Computed values

Hf₆NiBi₂ [P6̄2m] was studied in DFT-r2SCAN, where its magnetic moment per atom equals 0.00 μB/atom.
Within DFT-r2SCAN, Rh₇Zn [Fm3̄m] is found to have a magnetic moment per atom of 0.00 μB/atom.
The (1 1 1̄) surface of CuAsO₄ [C2/c] was studied in DFT-r2SCAN, where its ionization potential (IP) equals 8.28 eV.
Within DFT-r2SCAN, Li₂BaIn [Pmmn] (remark: the magnetic order is undecided) is found to have a largest atom-resolved magnetic moment of 0.09 Bohr magnetons, a magnetisation μ_0M of 0.05 T and a spin polarization ratio at the Fermi energy (absolute value) of 27 %.
Within DFT-HSE06, Ac₃AlS₆ [Cmc2₁] is found to have a B (HSE06) of 57 GPa, a shear modulus (HSE06) of 22 GPa and a HSE06 Young's modulus of 59 GPa.
Ti₂VC₃ [P3̄m1] was studied in r2SCAN, at 300 K with vibrations, where its V(300 K) from r2SCAN with phonon contributions equals 9.79 Å³ per atom.
Within DFT-r2SCAN, the Ne interstitial in orthorhombic lanthanum indium oxide [Pnma] is found to have a binding energy of a single interstitial Ne atom of -2.81 eV, an excess volume of the cell with one added Ne atom over the pristine cell of 7.8 Å^3 and a difference in total cell magnetic moment (with minus without one interstitial Ne atom) of 0.00 Bohr magnetons.
Within r2SCAN+rVV10, lithium strontium orthosilicate [P3₁21] is found to have a rigidity modulus of 63 GPa and a modulus of elasticity of 157 GPa.